Task: estimate the SevenNet-0 (machine-learned potential) result for a bismuth substitutional on antimony (Bi_{Sb}) in Pt9Y2Sb (#123) (1 in 4).
Answer: substitution energy E_sub 0.67 eV